With PET-MAD-S 1.6 (machine-learned potential), we obtain for GeSi11 in P3m1 a bulk modulus of 86 GPa.
Calculations on ScAlB4 (scandium aluminum boride) in P6/mmm (2:2 superlattice) with mBEEF yield a density of states within about 0.4 eV of the Fermi level of 0.176 states/eV per atom.
With LDA, we obtain for Ti3WPd2 in Cmmm (at 1.5 GPa) a density of states within about 0.2 eV of the Fermi level of 0.910 states/eV per atom.
Calculations on face-centered cubic Ir (-0.8% (111) biaxial strain) with PBEsol yield a resistivity times mean free path, ρλ (in the basal plane) of 3.696 10⁻¹⁶ Ω m², a resistivity times mean free path, ρλ (along c) of 3.604 10⁻¹⁶ Ω m², an energy relative to the unstrained cell of 4.767 meV/atom and a mean in-plane stress, positive in tension of -7.010 GPa.
With PBEsol, we obtain for TaPt intermetallic in R-3m a lowest optical phonon at the zone centre (negative if imaginary) of 88.79 cm⁻¹, a resistivity from phonons at 300 K (in the basal plane) of 7.367 μΩ cm, a resistivity from phonons at 300 K (along c) of 17.75 μΩ cm, an electron-phonon coupling constant λ of 0.400 and an electrons' mean free path at 300 K of 9.111 nm.
With PBEsol, we obtain for Al4TiO8 (aluminum titanium oxide) in C2/m (remark: doubtful) a mean electron mass of 1.89 m_e.
With DD-PBE0, we obtain for CsMg4PAs2 in P4/mmm (+2% (100) biaxial strain, out-of-plane dimension fixed) a computed smallest direct gap of 2.276 eV.
Calculations on Zr4In2CO in P-3m1 with PET-OMat-S (machine-learned potential) yield an elastic constant C44 of 61.02 GPa, a Poisson's ratio (Hill average) of 0.282, a longitudinal speed of sound in a polycrystal of 5.040 km/s, a transverse speed of sound in a polycrystal of 2.778 km/s and an elastic Debye temperature of 350.9 K.